Simulation summary

LAK on r²SCAN geometries gives an O atom (bonded to 4 In; to 3 In without the defect; 3.10 Å from the defect) at an O vacancy (charge 0; the missing O was bonded to 2 In and 1 Ga; nearest metals Ga at 1.6 Å, In at 2.0 Å, In at 2.3 Å, In at 3.6 Å and In at 3.7 Å) in a-InGaO (In:Ga = 1:1) (remark: such values missed their lab check; a learned potential made the glass) a quadrupole coupling C_Q of ¹⁷O of 3.35 MHz.